Relaxed structures from a DFT study of Sn at the (11-24)[1-100] symmetric tilt grain boundary in hcp Ru

They can include metastable forms and reference structures, such as a clean host or a free molecule. Learned potentials proposed many of the starting structures, and made any amorphous part.

A bicrystal and its third vector (Ru119Sn), relaxed in r2SCAN:
120
Lattice="4.6836 -6.8859 0 4.6836 6.8859 0.0001 0.0002 0.0002 25.849" pbc="T T T"
Ru 4.289 -2.729 0
Ru 2.741 0.709 0
Ru 7.418 0.711 0
Ru 4.289 4.154 0
Ru 5.078 -5.183 1.161
Ru 1.949 -1.741 1.163
Ru 6.635 -1.74 1.163
Ru 5.076 1.704 1.163
Ru 4.276 -0.721 1.779
Ru 2.749 2.721 1.779
Ru 7.434 2.722 1.778
Ru 4.276 6.165 1.78
Ru 5.044 -3.058 2.617
Ru 1.983 0.383 2.618
Ru 6.666 0.385 2.615
Ru 5.044 3.828 2.619
Ru 4.253 -5.438 3.558
Ru 2.772 -1.994 3.557
Ru 7.454 -1.998 3.56
Ru 4.255 1.447 3.56
Ru 5.073 -0.932 4.336
Ru 1.953 2.509 4.335
Ru 6.636 2.515 4.334
Ru 5.072 5.957 4.333
Ru 4.299 -3.317 5.187
Ru 2.725 0.124 5.192
Ru 7.408 0.128 5.186
Ru 4.301 3.569 5.188
Ru 5.081 -5.691 6.006
Ru 1.945 -2.254 6.013
Ru 6.631 -2.247 6.005
Ru 5.079 1.19 6.011
Ru 4.291 -1.199 6.882
Ru 2.732 2.242 6.875
Ru 7.423 2.244 6.876
Ru 4.288 5.686 6.876
Ru 5.064 -3.573 7.695
Ru 1.96 -0.134 7.697
Ru 6.637 -0.131 7.682
Ru 5.065 3.311 7.698
Ru 4.303 -5.956 8.543
Ru 7.415 -2.513 8.541
Ru 4.287 0.931 8.533
Ru 2.732 -2.515 8.556
Ru 5.102 -1.44 9.34
Ru 1.916 2.007 9.345
Ru 6.609 1.995 9.328
Ru 5.102 5.437 9.325
Ru 7.416 -0.374 10.21
Ru 4.326 -3.837 10.273
Ru 2.694 -0.387 10.273
Ru 4.309 3.049 10.283
Ru 6.625 -2.785 11.042
Ru 5.06 0.716 11.025
Ru 5.085 -6.175 11.105
Ru 1.91 -2.718 11.118
Ru 7.412 1.776 11.749
Ru 4.237 -1.75 11.751
Ru 2.736 1.716 11.761
Ru 4.318 5.168 11.754
Ru 5.077 -4.193 12.925
Ru 1.935 -0.72 12.925
Sn 6.59 -0.707 12.925
Ru 5.061 2.709 12.925
Ru 4.237 -1.75 14.099
Ru 2.736 1.716 14.088
Ru 7.412 1.777 14.101
Ru 4.318 5.168 14.096
Ru 5.085 -6.175 14.745
Ru 1.91 -2.718 14.731
Ru 6.625 -2.785 14.807
Ru 5.061 0.716 14.824
Ru 4.327 -3.837 15.576
Ru 2.694 -0.387 15.576
Ru 7.417 -0.374 15.64
Ru 4.309 3.049 15.567
Ru 5.102 -1.44 16.509
Ru 1.916 2.007 16.504
Ru 6.609 1.995 16.521
Ru 5.102 5.437 16.524
Ru 4.303 -5.956 17.306
Ru 2.733 -2.515 17.293
Ru 7.415 -2.512 17.308
Ru 4.288 0.931 17.316
Ru 5.065 -3.573 18.154
Ru 1.96 -0.134 18.153
Ru 6.637 -0.131 18.167
Ru 5.065 3.311 18.151
Ru 4.291 -1.199 18.967
Ru 2.732 2.242 18.974
Ru 7.423 2.244 18.974
Ru 4.289 5.686 18.974
Ru 5.082 -5.691 19.843
Ru 1.945 -2.254 19.837
Ru 6.631 -2.247 19.844
Ru 5.079 1.19 19.838
Ru 4.3 -3.317 20.662
Ru 2.725 0.125 20.658
Ru 7.408 0.128 20.664
Ru 4.301 3.569 20.662
Ru 5.074 -0.932 21.513
Ru 1.953 2.51 21.514
Ru 6.636 2.515 21.516
Ru 5.072 5.957 21.516
Ru 4.254 -5.437 22.291
Ru 2.773 -1.994 22.292
Ru 7.454 -1.997 22.289
Ru 4.255 1.447 22.29
Ru 5.044 -3.057 23.232
Ru 1.984 0.383 23.231
Ru 6.667 0.386 23.234
Ru 5.045 3.829 23.231
Ru 4.277 -0.72 24.07
Ru 2.75 2.721 24.071
Ru 7.434 2.723 24.071
Ru 4.277 6.165 24.069
Ru 5.078 -5.182 24.688
Ru 1.949 -1.74 24.687
Ru 6.635 -1.739 24.686
Ru 5.076 1.704 24.687

A bicrystal and its third vector (Ru59Sn), relaxed in r2SCAN:
60
Lattice="4.6836 0 -0.0003 0 6.8859 0.0006 -0.0014 0.0021 25.9416" pbc="T T T"
Ru 2.74 0.714 -0.001
Ru 4.293 4.161 -0.001
Ru 0.394 1.7 1.162
Ru 1.952 5.144 1.164
Ru 2.751 2.721 1.778
Ru 4.278 6.164 1.781
Ru 1.985 0.381 2.617
Ru 0.363 3.826 2.618
Ru 4.255 1.449 3.559
Ru 2.772 4.89 3.558
Ru 1.953 2.512 4.333
Ru 0.39 5.955 4.334
Ru 2.727 0.126 5.185
Ru 4.3 3.567 5.184
Ru 0.4 1.19 6.012
Ru 1.946 4.632 6.01
Ru 2.735 2.242 6.874
Ru 4.292 5.686 6.88
Ru 0.384 3.308 7.699
Ru 1.955 6.749 7.683
Ru 4.296 0.933 8.53
Ru 2.735 4.368 8.543
Ru 1.929 2.005 9.348
Ru 0.406 5.447 9.343
Ru 2.732 6.515 10.213
Ru 4.308 3.051 10.289
Ru 0.375 0.708 11.03
Ru 1.929 4.108 11.035
Ru 2.734 1.756 11.788
Ru 4.266 5.127 11.795
Ru 0.369 2.686 12.966
Sn 1.904 6.187 12.972
Ru 4.265 5.138 14.148
Ru 2.733 1.765 14.155
Ru 0.375 0.72 14.913
Ru 1.928 4.118 14.908
Ru 4.307 3.064 15.651
Ru 2.732 6.528 15.73
Ru 1.929 2.018 16.596
Ru 0.406 5.46 16.6
Ru 4.295 0.946 17.412
Ru 2.735 4.381 17.4
Ru 0.383 3.321 18.243
Ru 1.955 6.762 18.259
Ru 2.735 2.255 19.069
Ru 4.292 5.699 19.062
Ru 0.399 1.204 19.931
Ru 1.946 4.645 19.933
Ru 2.726 0.139 20.758
Ru 4.299 3.581 20.758
Ru 1.952 2.524 21.609
Ru 0.389 5.969 21.609
Ru 4.255 1.461 22.384
Ru 2.771 4.902 22.385
Ru 1.985 0.392 23.325
Ru 0.362 3.838 23.323
Ru 2.75 2.731 24.165
Ru 4.278 6.176 24.164
Ru 0.396 1.713 24.781
Ru 1.951 5.155 24.779
